Relaxed structures from a DFT study of P on Si's site at the C core of the basal 90° Shockley partial in SiC (P63mc)

They can include metastable forms and reference structures, such as a clean host or a free molecule. Learned potentials proposed many of the starting structures, and made any amorphous part.

The defect in the dipole's cell (C448PSi447, net moment 1 μB), relaxed in r2SCAN:
896
Lattice="19.5304 -20.1947 -1.4829 17.7455 20.1947 1.5496 0 0 12.3107" pbc="T T T"
C 7.013 -2.974 -0.072
Si 5.332 -2.255 -0.087
C 19.099 -17.971 -0.028
Si 20.898 -17.348 -0.025
C 20.982 -15.453 -0.003
C 15.688 -15.425 -0.012
Si 17.461 -14.802 -0.004
Si 22.775 -14.831 0.005
C 17.499 -12.909 0.016
C 22.814 -12.925 0.027
Si 15.736 -12.276 0.015
Si 21.041 -12.289 0.025
Si 26.39 -12.322 0.048
C 10.43 -10.413 0.023
C 15.736 -10.397 0.032
C 21.052 -10.393 0.041
Si 13.963 -9.779 0.031
Si 19.273 -9.762 0.04
C 8.649 -7.949 0.007
C 13.943 -7.9 0.046
Si 10.421 -7.355 0.034
C 31.81 -5.321 0.029
Si 6.936 -4.848 -0.026
Si 28.179 -4.579 0.037
C 33.731 -2.814 -0.003
C 28.168 -2.604 0.002
Si 31.964 -2.152 -0.02
C 26.4 -10.402 0.053
Si 24.62 -9.752 0.051
C 19.251 -7.865 0.058
C 24.616 -7.834 0.065
C 29.972 -7.83 0.052
Si 15.698 -7.26 0.055
Si 21.023 -7.233 0.064
Si 26.4 -7.181 0.067
C 10.416 -5.506 0.055
C 15.648 -5.375 0.076
C 20.97 -5.341 0.084
C 26.384 -5.26 0.08
Si 12.144 -4.824 0.074
Si 17.397 -4.729 0.083
Si 22.739 -4.695 0.093
C 12.096 -2.936 0.111
C 17.286 -2.837 0.104
C 22.623 -2.801 0.122
Si 10.335 -2.417 0.143
Si 15.495 -2.22 0.106
Si 20.797 -2.189 0.114
Si 26.226 -2.077 0.131
C 15.283 -0.334 0.126
C 20.58 -0.305 0.133
Si 13.479 0.289 0.136
Si 18.776 0.322 0.119
Si 24.049 0.368 0.193
C 25.843 -0.222 0.3
C 9.942 -0.547 0.466
C 8.343 -0.553 1.127
C 29.618 -0.196 1.304
C 2.923 -0.319 1.423
Si 4.758 0.289 1.388
Si 31.407 0.385 1.427
C 4.94 2.18 1.443
Si 18.242 -17.335 1.513
C 23.657 -15.476 1.54
C 18.327 -15.442 1.532
Si 14.832 -14.777 1.53
Si 20.109 -14.814 1.538
Si 7.768 -7.346 1.54
C 7.782 -5.491 1.525
C 4.434 -2.876 1.46
C 30.996 -2.762 1.532
Si 7.901 -2.386 1.453
Si 2.71 -2.214 1.461
Si 34.665 -2.187 1.53
Si 29.207 -2.053 1.501
C 34.874 -0.293 1.493
Si 36.677 0.331 1.508
C 31.584 2.274 1.5
Si 6.784 2.752 1.456
Si 33.358 2.881 1.515
Si 28.166 3.021 1.526
C 6.823 4.665 1.502
C 28.179 4.87 1.541
Si 29.948 5.452 1.54
Si 10.43 10.433 1.544
C 15.799 12.307 1.532
C 21.1 12.284 1.538
Si 17.584 12.93 1.53
Si 22.872 12.889 1.539
Si 12.241 12.971 1.529
C 17.642 14.822 1.511
C 22.909 14.765 1.518
Si 14.096 15.482 1.506
Si 19.432 15.451 1.508
C 19.549 17.347 1.48
Si 17.805 17.994 1.478
C 25.489 -12.952 1.579
C 14.856 -12.894 1.55
C 20.151 -12.915 1.559
Si 13.091 -12.27 1.551
Si 18.383 -12.284 1.558
Si 23.713 -12.3 1.571
C 13.088 -10.404 1.566
C 18.389 -10.395 1.575
C 23.726 -10.393 1.585
Si 11.313 -9.803 1.565
Si 16.614 -9.765 1.575
Si 21.943 -9.758 1.584
Si 27.292 -9.753 1.595
C 11.302 -7.94 1.575
C 16.589 -7.875 1.592
C 21.929 -7.853 1.601
C 27.296 -7.824 1.602
Si 13.056 -7.299 1.587
Si 18.353 -7.244 1.599
Si 23.708 -7.213 1.606
Si 29.079 -7.175 1.59
C 13.025 -5.426 1.608
C 18.297 -5.356 1.619
C 23.666 -5.313 1.626
C 29.092 -5.24 1.577
Si 9.546 -4.916 1.595
Si 14.757 -4.754 1.618
Si 20.056 -4.716 1.627
Si 30.923 -4.663 1.565
Si 25.446 -4.648 1.63
C 9.567 -3.089 1.643
C 14.665 -2.856 1.643
C 19.938 -2.822 1.65
Si 18.131 -2.203 1.647
C 10.561 2.021 1.639
C 15.944 2.201 1.639
C 21.252 2.228 1.642
C 26.431 2.389 1.637
Si 12.341 2.767 1.633
Si 17.708 2.837 1.633
Si 22.989 2.876 1.643
C 12.242 4.662 1.596
C 17.619 4.725 1.607
C 22.923 4.761 1.609
Si 8.629 5.274 1.56
Si 14.028 5.329 1.597
Si 19.383 5.365 1.605
Si 24.665 5.432 1.596
C 8.638 7.208 1.554
C 13.993 7.235 1.576
C 19.342 7.257 1.583
C 24.645 7.302 1.578
C 29.954 7.321 1.559
Si 12.205 7.859 1.567
Si 17.561 7.879 1.578
Si 22.871 7.896 1.579
Si 28.181 7.924 1.562
C 12.207 9.772 1.55
C 17.551 9.77 1.558
C 22.858 9.767 1.564
Si 15.777 10.405 1.551
Si 21.09 10.398 1.558
Si 26.398 10.383 1.566
C 25.352 -2.748 1.667
Si 12.884 -2.275 1.656
Si 23.489 -2.158 1.666
C 12.621 -0.353 1.681
C 17.927 -0.317 1.66
C 23.221 -0.28 1.718
Si 16.117 0.309 1.666
Si 21.422 0.337 1.677
P 10.838 0.168 1.815
Si 26.624 0.544 1.882
Si 7.549 0.188 2.822
Si 28.831 0.548 2.807
C 5.607 -0.36 2.892
C 19.1 -17.972 3.049
Si 6.937 -4.841 3.049
C 7.015 -2.972 3
Si 5.333 -2.246 2.986
C 32.233 -0.265 2.98
Si 2.065 0.318 2.97
Si 34.031 0.347 3.026
C 7.703 2.094 2.984
C 2.238 2.21 2.992
C 29.008 2.394 3.043
Si 4.056 2.819 2.99
Si 30.766 2.943 3.046
Si 5.931 5.324 3.04
C 14.973 14.838 3.048
Si 22.069 15.424 3.049
Si 16.776 15.463 3.045
C 16.89 17.361 3.021
Si 20.899 -17.349 3.052
C 20.983 -15.454 3.074
C 15.688 -15.425 3.066
Si 17.462 -14.803 3.073
Si 22.776 -14.831 3.081
C 17.499 -12.909 3.093
C 22.815 -12.925 3.104
Si 15.736 -12.276 3.093
Si 21.042 -12.289 3.102
Si 26.39 -12.322 3.124
C 10.429 -10.412 3.101
C 15.736 -10.396 3.11
C 21.053 -10.393 3.119
C 26.4 -10.403 3.131
Si 13.963 -9.778 3.109
Si 19.273 -9.762 3.118
Si 24.62 -9.752 3.128
C 8.649 -7.945 3.085
C 13.942 -7.899 3.125
C 19.251 -7.865 3.135
C 24.616 -7.835 3.142
C 29.972 -7.83 3.13
Si 10.42 -7.347 3.115
Si 15.697 -7.259 3.134
Si 21.023 -7.233 3.142
Si 26.4 -7.182 3.144
C 10.415 -5.496 3.134
C 31.811 -5.321 3.107
Si 28.179 -4.579 3.114
C 33.732 -2.814 3.074
C 28.168 -2.604 3.08
Si 31.965 -2.152 3.057
C 34.202 2.238 3.052
Si 9.552 2.661 3.139
C 9.539 4.603 3.105
C 14.939 4.706 3.143
C 20.279 4.737 3.148
C 25.547 4.833 3.135
C 30.811 4.817 3.073
Si 11.324 5.287 3.128
Si 16.714 5.352 3.141
Si 22.033 5.382 3.144
Si 27.301 5.468 3.091
C 11.312 7.211 3.107
C 16.673 7.25 3.119
C 21.998 7.268 3.122
C 27.296 7.329 3.1
Si 9.532 7.857 3.093
Si 14.886 7.869 3.113
Si 20.222 7.884 3.119
Si 25.521 7.915 3.113
C 9.537 9.781 3.083
C 14.882 9.768 3.093
C 20.209 9.767 3.1
C 25.512 9.776 3.107
Si 13.105 10.412 3.087
Si 18.439 10.403 3.093
Si 23.739 10.389 3.1
C 13.126 12.324 3.071
C 18.457 12.298 3.073
C 23.74 12.262 3.083
Si 14.919 12.942 3.067
Si 20.234 12.919 3.072
C 20.288 14.806 3.051
C 15.647 -5.374 3.155
C 20.97 -5.341 3.162
C 26.384 -5.26 3.158
Si 12.147 -4.818 3.15
Si 17.395 -4.729 3.162
Si 22.739 -4.695 3.171
C 12.102 -2.943 3.184
C 17.281 -2.836 3.184
C 22.623 -2.801 3.2
Si 10.347 -2.365 3.177
Si 15.486 -2.221 3.192
Si 20.796 -2.189 3.192
Si 26.226 -2.077 3.209
C 15.256 -0.336 3.208
C 20.579 -0.305 3.211
Si 18.774 0.321 3.198
C 13.254 2.166 3.189
C 18.609 2.214 3.176
C 23.868 2.259 3.188
Si 15.028 2.816 3.176
Si 20.361 2.851 3.175
Si 25.571 2.971 3.174
C 10.209 -0.523 3.254
Si 13.433 0.277 3.263
Si 24.049 0.368 3.27
C 25.842 -0.222 3.377
C 7.918 -0.55 4.413
C 29.619 -0.196 4.381
C 4.433 -2.875 4.539
Si 2.708 -2.215 4.539
C 2.913 -0.321 4.502
Si 4.743 0.282 4.465
Si 31.409 0.385 4.505
C 4.935 2.176 4.522
Si 6.777 2.755 4.532
C 17.999 19.889 4.528
Si 18.243 -17.335 4.59
C 23.656 -15.475 4.617
C 18.327 -15.443 4.609
Si 14.832 -14.777 4.608
Si 20.11 -14.815 4.616
C 14.856 -12.894 4.628
C 20.151 -12.915 4.636
Si 13.091 -12.27 4.629
Si 18.383 -12.284 4.636
Si 23.713 -12.299 4.648
C 13.087 -10.403 4.644
Si 11.313 -9.801 4.642
Si 7.77 -7.337 4.618
C 7.783 -5.477 4.603
Si 30.923 -4.663 4.642
C 30.996 -2.762 4.609
Si 7.847 -2.37 4.558
Si 34.666 -2.187 4.607
Si 29.207 -2.053 4.579
C 34.874 -0.294 4.57
Si 36.677 0.331 4.585
C 31.585 2.274 4.578
Si 33.358 2.881 4.593
Si 28.166 3.021 4.603
C 6.821 4.667 4.576
C 28.179 4.87 4.619
Si 8.629 5.27 4.633
Si 29.948 5.452 4.617
C 8.638 7.207 4.629
C 29.954 7.322 4.637
Si 12.204 7.858 4.645
Si 28.18 7.924 4.64
C 12.206 9.772 4.628
C 17.551 9.769 4.635
C 22.858 9.769 4.642
Si 10.429 10.433 4.621
Si 15.777 10.405 4.629
Si 21.09 10.398 4.635
Si 26.398 10.386 4.644
C 15.799 12.307 4.609
C 21.101 12.285 4.615
Si 17.584 12.93 4.608
Si 22.873 12.892 4.617
Si 12.241 12.971 4.607
C 17.642 14.822 4.588
C 22.91 14.768 4.595
Si 14.097 15.482 4.584
Si 19.433 15.451 4.585
C 19.55 17.347 4.556
Si 17.807 17.994 4.555
C 25.489 -12.95 4.657
C 18.389 -10.395 4.653
C 23.726 -10.393 4.663
Si 16.614 -9.765 4.652
Si 21.943 -9.757 4.662
Si 27.291 -9.752 4.673
C 11.302 -7.939 4.652
C 16.589 -7.875 4.67
C 21.929 -7.853 4.678
C 27.296 -7.823 4.679
Si 13.054 -7.295 4.666
Si 18.353 -7.244 4.677
Si 23.708 -7.213 4.684
Si 29.079 -7.175 4.668
C 13.021 -5.423 4.69
C 18.297 -5.356 4.697
C 23.666 -5.313 4.703
C 29.092 -5.24 4.655
Si 9.542 -4.875 4.663
Si 14.753 -4.752 4.699
Si 20.056 -4.715 4.705
Si 25.446 -4.648 4.708
C 9.556 -3.02 4.704
C 14.654 -2.859 4.727
C 19.937 -2.822 4.727
C 25.352 -2.748 4.745
Si 12.868 -2.258 4.74
Si 18.129 -2.203 4.725
Si 23.489 -2.159 4.744
C 17.921 -0.318 4.736
Si 16.107 0.306 4.747
C 10.501 2.081 4.713
C 15.943 2.199 4.718
C 21.252 2.229 4.719
C 26.431 2.389 4.715
Si 12.3 2.76 4.717
Si 17.705 2.836 4.711
Si 22.99 2.877 4.72
C 12.238 4.664 4.676
C 17.618 4.724 4.685
C 22.923 4.761 4.687
Si 14.022 5.327 4.676
Si 19.382 5.364 4.682
Si 24.665 5.433 4.673
C 13.993 7.234 4.654
C 19.341 7.257 4.66
C 24.644 7.303 4.655
Si 17.56 7.878 4.655
Si 22.871 7.896 4.657
C 12.578 -0.38 4.824
C 23.221 -0.28 4.795
Si 21.422 0.337 4.754
Si 10.659 0.181 4.863
Si 26.624 0.544 4.959
Si 7.334 0.22 5.944
Si 28.832 0.548 5.885
C 5.513 -0.358 6.035
C 19.099 -17.972 6.128
Si 20.898 -17.348 6.131
C 15.688 -15.425 6.143
Si 6.927 -4.853 6.134
C 6.991 -2.993 6.099
Si 5.311 -2.256 6.082
Si 31.965 -2.152 6.135
C 32.233 -0.265 6.057
Si 2.06 0.317 6.052
Si 34.032 0.347 6.104
C 7.652 2.108 6.081
C 2.236 2.209 6.071
C 34.203 2.238 6.13
C 29.008 2.394 6.12
Si 4.052 2.821 6.069
Si 30.766 2.943 6.124
Si 5.929 5.328 6.117
C 13.125 12.324 6.148
Si 14.919 12.942 6.145
Si 20.234 12.919 6.15
C 14.973 14.838 6.126
C 20.287 14.807 6.129
Si 22.069 15.425 6.127
Si 16.776 15.463 6.123
C 16.891 17.361 6.099
C 20.982 -15.453 6.152
Si 17.462 -14.803 6.151
Si 22.775 -14.83 6.16
C 17.499 -12.909 6.171
C 22.815 -12.924 6.182
Si 15.736 -12.276 6.17
Si 21.042 -12.289 6.179
Si 26.388 -12.319 6.203
C 10.429 -10.412 6.178
C 15.736 -10.396 6.187
C 21.052 -10.393 6.196
C 26.399 -10.401 6.209
Si 13.963 -9.777 6.186
Si 19.273 -9.762 6.196
Si 24.619 -9.751 6.206
C 8.648 -7.945 6.162
C 13.942 -7.899 6.203
C 19.251 -7.865 6.213
C 24.616 -7.834 6.22
C 29.972 -7.83 6.207
Si 10.417 -7.342 6.186
Si 15.697 -7.259 6.211
Si 21.023 -7.233 6.22
Si 26.399 -7.181 6.222
C 10.406 -5.487 6.204
C 15.646 -5.375 6.233
C 20.97 -5.341 6.239
C 26.384 -5.26 6.235
C 31.811 -5.321 6.184
Si 12.136 -4.811 6.229
Si 17.394 -4.728 6.24
Si 22.739 -4.695 6.248
Si 28.179 -4.579 6.192
C 33.732 -2.814 6.152
C 28.169 -2.604 6.157
Si 9.527 2.673 6.214
C 9.524 4.613 6.193
C 14.938 4.706 6.22
C 20.279 4.737 6.226
C 25.547 4.833 6.213
C 30.812 4.817 6.151
Si 11.317 5.288 6.205
Si 16.712 5.351 6.218
Si 22.033 5.382 6.221
Si 27.301 5.468 6.168
C 11.31 7.212 6.185
C 16.672 7.25 6.196
C 21.998 7.268 6.199
C 27.296 7.329 6.177
Si 9.53 7.857 6.17
Si 14.886 7.869 6.19
Si 20.221 7.884 6.196
Si 25.521 7.916 6.19
C 9.537 9.782 6.16
C 14.882 9.769 6.17
C 20.208 9.767 6.177
C 25.512 9.777 6.184
Si 13.105 10.412 6.164
Si 18.439 10.403 6.171
Si 23.74 10.391 6.178
C 18.457 12.298 6.15
C 23.742 12.265 6.16
C 12.076 -2.927 6.271
C 17.28 -2.836 6.262
C 22.623 -2.801 6.277
Si 10.308 -2.388 6.291
Si 15.484 -2.219 6.268
Si 20.796 -2.189 6.269
Si 26.226 -2.077 6.286
C 15.258 -0.334 6.294
C 20.579 -0.305 6.287
Si 13.423 0.273 6.332
Si 18.773 0.321 6.275
Si 24.05 0.369 6.348
C 13.246 2.167 6.264
C 18.609 2.214 6.253
C 23.869 2.259 6.266
Si 15.02 2.815 6.251
Si 20.361 2.851 6.252
Si 25.571 2.971 6.252
C 25.843 -0.222 6.455
C 9.864 -0.561 6.556
C 8.271 -0.553 7.297
C 29.619 -0.196 7.459
C 4.421 -2.882 7.626
Si 7.876 -2.388 7.61
Si 2.698 -2.216 7.624
C 2.89 -0.32 7.6
C 34.873 -0.294 7.649
Si 4.699 0.295 7.573
Si 31.408 0.385 7.582
C 4.92 2.186 7.611
Si 6.761 2.776 7.617
C 19.548 17.347 7.636
Si 17.805 17.993 7.633
C 17.995 19.889 7.608
Si 18.242 -17.334 7.668
C 23.653 -15.47 7.699
C 18.327 -15.442 7.687
Si 14.832 -14.777 7.685
Si 20.109 -14.814 7.694
C 14.856 -12.893 7.706
C 20.151 -12.914 7.714
C 25.488 -12.947 7.738
Si 13.091 -12.27 7.706
Si 18.383 -12.284 7.713
Si 23.712 -12.297 7.727
C 13.087 -10.403 7.721
C 18.389 -10.395 7.73
C 23.725 -10.392 7.741
Si 11.312 -9.8 7.718
Si 16.614 -9.765 7.73
Si 21.942 -9.757 7.739
C 11.299 -7.936 7.726
C 16.589 -7.875 7.747
Si 7.767 -7.348 7.697
Si 13.053 -7.294 7.741
Si 29.079 -7.175 7.745
C 7.779 -5.494 7.683
C 29.092 -5.24 7.733
Si 30.923 -4.663 7.72
C 30.996 -2.762 7.687
Si 34.665 -2.188 7.685
Si 29.207 -2.053 7.656
Si 36.676 0.331 7.665
C 31.585 2.274 7.655
Si 33.358 2.881 7.67
Si 28.166 3.021 7.681
C 6.814 4.68 7.662
C 28.179 4.87 7.696
Si 8.623 5.281 7.715
Si 29.948 5.452 7.695
C 8.636 7.214 7.71
C 13.993 7.236 7.731
C 19.341 7.257 7.738
C 24.644 7.303 7.733
C 29.954 7.322 7.714
Si 12.204 7.859 7.722
Si 17.56 7.878 7.732
Si 22.871 7.896 7.734
Si 28.18 7.924 7.717
C 12.206 9.773 7.705
C 17.551 9.769 7.712
C 22.858 9.768 7.718
Si 10.429 10.433 7.699
Si 15.776 10.405 7.706
Si 21.089 10.397 7.713
Si 26.398 10.386 7.721
C 15.799 12.307 7.687
C 21.098 12.282 7.693
Si 17.583 12.93 7.685
Si 22.87 12.888 7.695
Si 12.241 12.971 7.684
C 17.641 14.822 7.666
C 22.903 14.761 7.675
Si 14.097 15.482 7.661
Si 19.432 15.451 7.663
Si 27.291 -9.752 7.751
C 21.929 -7.853 7.756
C 27.296 -7.823 7.757
Si 18.353 -7.244 7.754
Si 23.708 -7.213 7.762
C 13.018 -5.42 7.764
C 18.297 -5.356 7.774
C 23.667 -5.313 7.781
Si 9.539 -4.908 7.75
Si 14.752 -4.751 7.775
Si 20.056 -4.716 7.782
Si 25.446 -4.648 7.785
C 9.553 -3.076 7.809
C 14.651 -2.859 7.803
C 19.938 -2.822 7.805
C 25.353 -2.748 7.822
Si 12.864 -2.26 7.817
Si 18.13 -2.202 7.801
Si 23.489 -2.158 7.821
C 17.926 -0.317 7.815
Si 16.113 0.308 7.82
Si 21.423 0.337 7.831
C 10.505 2.083 7.793
C 15.943 2.201 7.793
C 21.253 2.229 7.796
C 26.431 2.389 7.793
Si 12.302 2.765 7.789
Si 17.706 2.836 7.787
Si 22.99 2.877 7.798
C 12.237 4.668 7.753
C 17.618 4.725 7.762
C 22.924 4.761 7.764
Si 14.022 5.328 7.752
Si 19.382 5.365 7.759
Si 24.666 5.433 7.751
C 12.568 -0.379 7.894
C 23.222 -0.28 7.872
Si 10.687 0.185 8.005
Si 26.624 0.544 8.037
Si 7.48 0.207 8.931
Si 28.831 0.548 8.962
Si 5.324 -2.255 9.147
C 5.604 -0.36 9.06
C 32.233 -0.265 9.135
Si 2.05 0.32 9.139
C 7.679 2.106 9.139
C 19.097 -17.971 9.207
Si 20.895 -17.346 9.211
C 20.981 -15.451 9.231
C 15.688 -15.425 9.221
Si 17.461 -14.802 9.228
Si 22.773 -14.827 9.239
C 17.499 -12.908 9.248
Si 15.736 -12.276 9.248
C 8.648 -7.949 9.241
Si 6.932 -4.851 9.207
C 7.006 -2.979 9.164
C 33.732 -2.814 9.23
C 28.169 -2.604 9.235
Si 31.964 -2.152 9.213
Si 34.03 0.347 9.182
C 2.231 2.213 9.153
C 34.202 2.238 9.208
C 29.008 2.394 9.198
Si 4.046 2.828 9.152
Si 30.766 2.943 9.201
C 30.812 4.817 9.228
Si 5.927 5.333 9.2
Si 27.301 5.468 9.246
Si 9.531 7.859 9.249
C 9.537 9.783 9.239
C 14.882 9.769 9.248
Si 13.105 10.413 9.242
Si 18.438 10.402 9.248
C 13.125 12.325 9.226
C 18.456 12.297 9.228
C 23.739 12.26 9.238
Si 14.919 12.942 9.223
Si 20.232 12.917 9.228
C 14.973 14.838 9.204
C 20.284 14.804 9.208
Si 22.064 15.419 9.207
Si 16.776 15.463 9.201
C 16.89 17.361 9.178
C 22.814 -12.922 9.261
Si 21.041 -12.288 9.258
Si 26.389 -12.32 9.283
C 10.429 -10.412 9.255
C 15.736 -10.396 9.264
C 21.052 -10.392 9.274
C 26.4 -10.401 9.287
Si 13.963 -9.778 9.263
Si 19.273 -9.762 9.273
Si 24.62 -9.752 9.284
C 13.941 -7.899 9.278
C 19.251 -7.865 9.29
C 24.616 -7.834 9.298
C 29.972 -7.83 9.285
Si 10.419 -7.351 9.267
Si 15.697 -7.259 9.288
Si 21.024 -7.233 9.297
Si 26.399 -7.181 9.3
C 10.411 -5.501 9.289
C 15.647 -5.375 9.309
C 20.97 -5.341 9.317
C 26.384 -5.26 9.313
C 31.811 -5.321 9.262
Si 12.139 -4.817 9.308
Si 17.395 -4.729 9.316
Si 22.74 -4.695 9.326
Si 28.179 -4.579 9.27
C 17.281 -2.836 9.338
Si 15.486 -2.22 9.341
Si 20.798 -2.189 9.346
C 13.25 2.17 9.337
C 18.611 2.214 9.329
C 23.869 2.259 9.343
Si 9.541 2.689 9.286
Si 15.025 2.817 9.325
Si 20.362 2.851 9.329
Si 25.571 2.971 9.329
C 9.529 4.621 9.271
C 14.939 4.709 9.297
C 20.279 4.737 9.303
C 25.547 4.833 9.291
Si 11.321 5.293 9.282
Si 16.713 5.353 9.295
Si 22.034 5.382 9.299
C 11.311 7.216 9.263
C 16.673 7.251 9.274
C 21.998 7.268 9.277
C 27.296 7.328 9.255
Si 14.886 7.871 9.267
Si 20.222 7.884 9.273
Si 25.521 7.915 9.267
C 20.208 9.767 9.255
C 25.512 9.776 9.261
Si 23.738 10.388 9.255
C 12.084 -2.932 9.35
C 22.624 -2.801 9.355
Si 10.319 -2.405 9.375
Si 26.226 -2.077 9.364
C 15.261 -0.334 9.365
C 20.582 -0.305 9.365
Si 13.432 0.278 9.397
Si 18.779 0.322 9.35
Si 24.049 0.368 9.426
C 25.843 -0.222 9.533
C 9.897 -0.574 9.677
C 8.313 -0.556 10.355
C 29.618 -0.196 10.537
Si 4.755 0.29 10.625
Si 18.241 -17.334 10.747
C 4.432 -2.876 10.697
Si 7.886 -2.388 10.684
Si 2.707 -2.216 10.697
Si 29.207 -2.053 10.734
C 2.924 -0.32 10.663
C 34.87 -0.293 10.728
Si 36.672 0.332 10.745
Si 31.408 0.385 10.66
C 4.935 2.182 10.68
C 31.584 2.274 10.733
Si 6.775 2.764 10.686
Si 33.358 2.881 10.748
C 6.82 4.672 10.736
C 17.64 14.822 10.744
Si 19.43 15.45 10.742
Si 14.097 15.482 10.739
C 19.544 17.346 10.718
Si 17.802 17.993 10.714
C 17.99 19.89 10.692
C 23.656 -15.473 10.774
C 18.326 -15.442 10.765
Si 14.832 -14.777 10.763
Si 20.108 -14.813 10.772
C 25.489 -12.951 10.815
C 14.857 -12.894 10.783
C 20.15 -12.914 10.792
Si 13.092 -12.271 10.784
Si 18.382 -12.284 10.791
Si 23.712 -12.299 10.805
C 13.088 -10.404 10.799
C 18.388 -10.395 10.808
C 23.726 -10.393 10.819
Si 11.313 -9.804 10.796
Si 16.614 -9.765 10.807
Si 21.943 -9.757 10.817
Si 27.292 -9.752 10.829
C 11.303 -7.942 10.806
C 16.589 -7.875 10.824
C 21.929 -7.853 10.834
C 27.296 -7.823 10.835
Si 7.767 -7.347 10.774
Si 13.055 -7.298 10.819
Si 18.353 -7.244 10.832
Si 23.708 -7.213 10.84
Si 29.079 -7.175 10.823
C 7.78 -5.49 10.759
C 13.022 -5.424 10.842
C 29.092 -5.24 10.811
Si 9.543 -4.913 10.832
Si 30.923 -4.663 10.798
C 30.996 -2.762 10.765
Si 34.664 -2.187 10.764
Si 28.166 3.021 10.758
C 12.242 4.671 10.829
C 17.619 4.726 10.839
C 22.923 4.761 10.842
C 28.179 4.869 10.774
Si 8.627 5.277 10.795
Si 14.026 5.331 10.829
Si 19.384 5.365 10.837
Si 24.666 5.432 10.828
Si 29.948 5.452 10.772
C 8.638 7.21 10.79
C 13.994 7.237 10.809
C 19.342 7.258 10.815
C 24.645 7.302 10.81
C 29.954 7.321 10.792
Si 12.205 7.86 10.8
Si 17.561 7.879 10.81
Si 22.871 7.895 10.812
Si 28.181 7.924 10.795
C 12.207 9.773 10.783
C 17.551 9.769 10.79
C 22.857 9.767 10.797
Si 10.429 10.433 10.777
Si 15.776 10.405 10.784
Si 21.089 10.397 10.791
Si 26.398 10.383 10.799
C 15.798 12.307 10.765
C 21.099 12.283 10.771
Si 17.583 12.93 10.763
Si 22.871 12.887 10.773
Si 12.241 12.971 10.762
C 22.906 14.763 10.752
C 18.298 -5.356 10.851
C 23.666 -5.313 10.859
Si 14.756 -4.754 10.851
Si 20.057 -4.716 10.859
Si 25.446 -4.648 10.863
C 9.56 -3.078 10.892
C 14.659 -2.86 10.879
C 19.939 -2.823 10.882
C 25.353 -2.748 10.9
Si 12.878 -2.262 10.892
Si 18.133 -2.203 10.877
Si 23.489 -2.159 10.899
C 17.931 -0.317 10.888
Si 16.124 0.309 10.89
Si 21.423 0.337 10.909
C 10.522 2.083 10.867
C 15.948 2.202 10.867
C 21.252 2.229 10.874
C 26.431 2.389 10.87
Si 12.315 2.773 10.863
Si 17.709 2.838 10.863
Si 22.99 2.877 10.876
C 12.596 -0.376 10.964
C 23.222 -0.28 10.95
Si 10.735 0.193 11.088
Si 26.624 0.544 11.115
Si 7.499 0.203 12.009
Si 28.831 0.548 12.04
C 5.625 -0.362 12.133
C 32.232 -0.265 12.213
Si 2.066 0.319 12.207
C 7.691 2.098 12.213
C 2.237 2.212 12.227
Si 4.054 2.823 12.226
Si 34.029 0.348 12.261
C 34.201 2.238 12.286
C 29.008 2.394 12.276
Si 30.766 2.943 12.279
C 30.812 4.817 12.306
Si 5.93 5.326 12.277
Si 27.302 5.468 12.324
C 11.312 7.212 12.341
C 27.296 7.329 12.332
Si 9.532 7.859 12.328
Si 14.887 7.871 12.345
Si 25.521 7.914 12.345
C 9.537 9.782 12.317
C 14.883 9.769 12.326
C 20.208 9.767 12.333
C 25.512 9.775 12.339
Si 13.105 10.413 12.32
Si 18.439 10.403 12.326
Si 23.739 10.388 12.333
C 13.125 12.325 12.304
C 18.457 12.298 12.306
C 23.74 12.261 12.316
Si 14.919 12.942 12.301
Si 20.234 12.918 12.305
C 14.973 14.838 12.282
C 20.287 14.806 12.285
Si 22.068 15.422 12.283
Si 16.775 15.463 12.279
C 16.888 17.36 12.256
C 13.266 2.174 12.408
C 18.61 2.214 12.408
C 23.868 2.259 12.421
Si 9.55 2.671 12.356
Si 15.037 2.823 12.401
Si 20.361 2.851 12.408
Si 25.571 2.971 12.407
C 9.537 4.607 12.354
C 14.943 4.711 12.374
C 20.279 4.737 12.381
C 25.547 4.833 12.368
Si 11.325 5.289 12.36
Si 16.716 5.355 12.373
Si 22.033 5.382 12.377
C 16.674 7.251 12.352
C 21.998 7.268 12.355
Si 20.222 7.884 12.351
C 17.999 19.89 13.763
